First-principles data

We ran PET-MAD-S 1.6 (machine-learned potential) on the (010) surface plane of yttrium sesquioxide (Y2O3) (space group Pbcn, No. 60) (5.8 Å thick film) and found that its surface energy is 1.64 J/m2. As measured, Y2O3 (cubic, Ia-3) has a mean surface energy of 1.66 J/m² (surface enthalpy).
When F1 Ga1 Hf1 P2 (space group Amm2, No. 38) is calculated with GGA-PBEsol, the volume is 18.6 Å³/atom.
We ran PBE0@PBE on a freestanding sheet of Mo1 Se4 W1 (space group C2/m, No. 12) (1-layer-thick film) and found that its electron affinity is 2.99 eV.
When As substituting for Ge in ThRu2Ge2 (space group I4/mmm) (1 in 10) is calculated with GGA-PBEsol, the substitution energy is -0.26 eV.
We ran GGA-PBEsol on Pb2SnTiO6 (space group R3m) and found that its lattice constant a is 5.669 Å and its lattice constant c is 13.99 Å.
We ran MACE-MPA-0 (machine-learned potential) on a germanium dopant on a gallium site (next to 4 As) in As1 Ga1 In1 P1 (space group P3m1, No. 156) (1 of 9 replaced) and found that its substitution energy is 0.98 eV.
When the (010) surface of Rb2S (space group Pnma) (7.6 Å film) is calculated with PET-OMat-S (machine-learned potential), the surface energy is 0.22 J/m2.
We ran WC on a neutral missing titanium atom in B2 TiRu (space group Pm-3m, No. 221) (32 atoms/cell) and found that its density of states within about 0.4 eV of the Fermi level is 0.388 states/eV per atom.
We ran GGA-PBE on Au5 Cu1 Ni6 (space group Pmm2, No. 25) (remark: doubtful) and found that its net moment is 0.20 μB/atom.
We ran MACE-MPA-0 (machine-learned potential) on the (010) surface of ZrTiSi2 (space group Pmn21) (6.7 Å film) and found that its surface energy is 2.21 J/m2.
When the (0001) surface plane of low quartz (silicon(IV) oxide) (7.4 Å thick film) is calculated with GGA-PBE, the mean distance to the nearest neighbour is 1.601 Å, the distance between the film's outermost nuclei is 6.688 Å and the shortest distance between two atoms is 1.532 Å.
When the (0001) surface plane of Ta2 Ti1 (space group P-3m1, No. 164) (5.7 Å thick film) is calculated with EAM (force field), the surface energy is 2.32 J/m2.
When Mn2 Se4 Zn1 (space group I41/amd, No. 141) is calculated with GGA-PBE, the lattice constant a is 7.557 Å and the lattice constant c is 10.69 Å.
We ran GGA-PBEsol on the (110) surface plane of marshite (copper monoiodide) (18.9 Å thick film) and found that its surface energy is 0.16 J/m2.
We ran GGA-PBEsol on the (11-20) surface plane of S1 Te2 Zn3 (space group P3m1, No. 156) (4.1 Å thick film) and found that its electron affinity is 3.03 eV.
When a nickel dopant on an iridium site in A15 Ti3Ir (1 of 8 replaced) is calculated with GGA-PBE, the substitution energy is 1.56 eV.
When Fe9 Mn1 N3 Ti2 (space group P-3m1, No. 164) is calculated with DFT-LDA (remark: doubtful: it includes the strain energy of another functional's geometry), the energy of formation is -0.49 eV/atom.
We ran PET-OMAD-S (machine-learned potential) on HfZr2N3 (space group Immm) and found that its shear modulus (Hill average) is 140.1 GPa, its Young's modulus (Hill average) is 354.2 GPa, its highest zone-centre vibration of the computed cell is 530.8 cm⁻¹, its energy of mixing from HfN and ZrN in the Fm-3m structure is -7.227 meV/atom, its Poisson's ratio (Hill average) is 0.264 and its longitudinal speed of sound in a polycrystal is 6.754 km/s.
When the (11-20) surface plane of indium gallium zinc oxide (InGaZnO4) (space group R3m, No. 160) (8.3 Å thick film) is calculated with revPBE+D3(BJ), the electron affinity is 4.44 eV.
We ran SCAN on Ba6 Ge1 O10 Si1 (space group I-42m, No. 121) (remark: doubtful: it includes the strain energy of another functional's geometry) and found that its energy of mixing from Ba3GeO5 and Ba3SiO5 in the I4/mcm structure is 2.740 meV/atom.
We ran GGA-PBEsol on the (11-20) surface plane of In2 N1 Sb1 (space group R3m, No. 160) (7.8 Å thick film) and found that its density of states within about 0.2 eV of the Fermi level is 0.155 states/eV per atom.
We ran GGA-PBEsol on Cd2HgZn2S5 (space group R3m) and found that its theoretical band gap is 0.61 eV.
When the (001) surface plane of Ge1 O4 Si1 (space group P21/c, No. 14) (7.1 Å thick film) is calculated with r²SCAN, the electron affinity is 3.91 eV.
When a freestanding sheet of S5 Se1 Sn3 (space group R3, No. 146) (1-layer-thick film) is calculated with PBE+D3(BJ) (remark: doubtful), the electron affinity is 5.24 eV.
When the (110) surface plane of Cu3 Ni2 (space group I4/mmm, No. 139) (3.5 Å thick film) is calculated with EAM (force field), the surface energy is 2.62 J/m2.
We ran SevenNet-0+D3(BJ) (machine-learned potential) on Si substituting for Ga in Sc2GaN3 (space group P-3m1) (1 in 4) and found that its substitution energy is -0.65 eV.
We ran GGA-PBE on the (11-20) surface of HgZnTe2 (space group R3m) (9.1 Å film) and found that its ionization energy is 5.13 eV.
When a neutral missing titanium atom in Ge4 Ti1 V1 (space group F222, No. 22) (36-atom simulation cell, with respect to the elemental phases) is calculated with r2SCAN+SOC (remark: doubtful: it includes the strain energy of another functional's geometry), the defect formation energy is 2.65 eV.
When As1 Ga1 In5 P1 Sb4 (space group Cm, No. 8) is calculated with GGA-PBE, the mean distance from Sb to its 4 nearest neighbours is 2.829 Å and the mean distance from As to its 4 nearest neighbours is 2.669 Å.
We ran GGA-PBE on a freestanding sheet of Mo1 O8 Ta1 V1 and found that its hole mass (harmonic mean over directions) is 5.087 m_e and its energy of mixing from V2MoO8 and Ta2MoO8 as such sheets is 5.266 meV/atom.
When Ag1 Pd3 (space group Pm-3m, No. 221) is calculated with PET-MAD-S 1.6 (machine-learned potential), the volume is 15.5 Å³/atom.
We ran GGA-PBEsol on the (001) surface plane of germanium(IV) oxide (GeO2) (space group I41/amd, No. 141) (9.1 Å thick film) and found that its surface energy is 1.89 J/m2.